DFT results

We ran HSE06 hybrid DFT on interstitial Si in sillimanite (Al2SiO5) (Pnma) and found that its E(+4/+3) - E_VBM is 2.68 eV, its E_CBM - E(+4/+3) is 4.39 eV, its E(+1/0) - E_VBM is 4.50 eV, its E_CBM - E(+1/0) is 2.57 eV, its E(0/-3) - E_VBM is 6.31 eV and its E_CBM - E(0/-3) is 0.76 eV.